First-principles data

* chlorinated monoclinic HfO₂(-111) surface at a Cl coverage of 9.2 nm⁻², reaction HfBr2* + 2 Cl* → Hf vacancy + HfCl2Br2(g) at a top Hf atom (originally bonded to 4 O and 3 Cl), simulation cell with a 1.31 nm² cross-section parallel to the surface: r2SCAN+rVV10 (remark: not checked against measurements; includes the strain of a crowded layer; may include a rearrangement of the surface) desorption energy of the etch product 1.53 eV
* amorphous AlF₃, reaction Al(HCOO)* + 2 F* → Al vacancy + AlF2(HCOO)(g) at a top Al atom (originally bonded to 5 F), simulation cell with a 1.39 nm² cross-section parallel to the surface: r2SCAN+rVV10 (remark: not checked against measurements; one site of one small amorphous model) desorption energy of the etch product 4.43 eV
* NiCl₂ surface with (10-14) orientation, reaction Ni(NH3)2* + 2 Cl* → Ni vacancy + NiCl2(NH3)2(g) at a top Ni atom (originally bonded to 5 Cl), simulation cell with a 1.44 nm² cross-section parallel to the surface: ωB97M-V//r2SCAN+rVV10 (remark: not checked against measurements; another spin state is close in energy) desorption energy of the etch product 3.12 eV
* clean (0001)-oriented α-Al₂O₃ slab, reaction Al(CF3COO)3* + 3 H* (on O) → Al vacancy holding 3 H + Al(CF3COO)3(g) at a top Al atom (originally bonded to 3 O), simulation cell with a 1.37 nm² cross-section parallel to the surface: rev-vdW-DF2//r2SCAN+rVV10 (remark: not checked against measurements; a state may be metastable) desorption energy of the etch product 5.62 eV
* amorphous HfF₄, reaction Hf(NMe2)* + 3 F* → Hf vacancy + HfF3(NMe2)(g) at a top Hf atom (originally bonded to 6 F), simulation cell with a 1.39 nm² cross-section parallel to the surface: ωB97M-V//r2SCAN+rVV10 (remark: not checked against measurements; one site of one small amorphous model) desorption energy of the etch product 3.38 eV
* LaF₃ surface with (0001) orientation, reaction La(SCH3)* + 2 F* → La vacancy + LaF2(SCH3)(g) at a top La atom (originally bonded to 9 F), simulation cell with a 1.33 nm² cross-section parallel to the surface: r2SCAN+rVV10 (remark: not checked against measurements) desorption energy of the etch product 6.58 eV
* GaF3(01-12) at its fivefold site, reaction Ga(hfac)* + 2 F* → Ga vacancy + GaF2(hfac)(g) at a top Ga atom (originally bonded to 5 F), 2.01 nm² cell: RPBE//r2SCAN+rVV10 (remark: not checked against measurements) desorption energy of the etch product 1.11 eV
* fluorinated β-Ga₂O₃(010) with 11.6 F/nm², reaction Ga(OiPr)2* + F* → Ga vacancy + GaF(OiPr)2(g) at a top Ga atom (originally bonded to 3 F and 2 O), simulation cell with a 1.37 nm² cross-section parallel to the surface: rev-vdW-DF2//r2SCAN+rVV10 (remark: not checked against measurements; a state may be metastable; the surface is metastable, as it has a lower form) desorption energy of the etch product 4.84 eV
* unmodified (10-10) surface of B4-type (wurtzite) ZnO, reaction ZnCl2(CO)2* + 2 H* (on O) → Zn vacancy holding 2 H + ZnCl2(CO)2(g) at a top Zn atom (originally bonded to 3 O), simulation cell with a 1.34 nm² cross-section parallel to the surface: HSE06-D3(BJ)//r2SCAN+rVV10 (remark: not checked against measurements; a state may be metastable) desorption energy of the etch product 3.19 eV
* HfF₄ surface with (100) orientation, reaction Hf(CH3)3* + F* → Hf vacancy + HfF(CH3)3(g) at a top Hf atom (originally bonded to 6 F), simulation cell with a 1.52 nm² cross-section parallel to the surface: RPBE//r2SCAN+rVV10 (remark: not checked against measurements) desorption energy of the etch product -0.62 eV
* fluorinated In₂O₃(111) surface of the bixbyite phase at a F coverage of 3.4 nm⁻², reaction In(acac)2* + F* → In vacancy + InF(acac)2(g) at a top In atom (originally bonded to 3 O and 3 F), simulation cell with a 1.78 nm² cross-section parallel to the surface: rev-vdW-DF2//r2SCAN+rVV10 (remark: not checked against measurements; a state may be metastable) desorption energy of the etch product 4.23 eV